DFT results

Task: estimate the RPBE//rev-vdW-DF2 result for the reaction (Cp)* → CHCHCHCHCH* on Rh(100) (remark: not checked against measurements).
Answer: surface reaction energy ΔE, each adsorbate in its own cell 0.67 eV

Q: What does r2SCAN+rVV10//rev-vdW-DF2 give for the reaction AlH2I* → AlH2* + I* on Al-terminated NiAl(100) (remark: this method puts whole depositions too far uphill)?
A: The surface reaction energy ΔE, each adsorbate in its own cell is -0.29 eV.

Task: estimate the HSE06-D3(BJ)//r2SCAN+rVV10 result for the reaction O-H* + SiH2(NMe2)2 → O-SiH2(NMe2)* + HNMe2 (first ligand exchange) on (101) surface of α-cristobalite SiO2 with 4.9 Q³ silanols per nm² (lateral cell size 1.63 nm²) (remark: not checked against measurements; other bonds change too).
Answer: energy of the separated products relative to the separated reactants -0.92 eV, net energy change for adsorption plus surface reaction, starting from separated reactants and excluding product desorption -1.68 eV and desorption energy of the gas-phase product 0.76 eV

Q: What does RPBE//rev-vdW-DF2 give for the reaction CH3OH* → CH3O* + H* on Ir(111) precovered with 1.9 acac per nm² (1.61 nm² cell, acac: acetylacetonate) (remark: not checked against measurements)?
A: The surface reaction energy ΔE, each adsorbate in its own cell is 0.18 eV.

Task: estimate the rev-vdW-DF2 result for the reaction Al(C2H5)Cl2* → Al(C2H5)Cl* + Cl* on Al/Ru-terminated RuAl(110) (remark: this method puts whole depositions too far uphill).
Answer: surface reaction energy ΔE, each adsorbate in its own cell 0.10 eV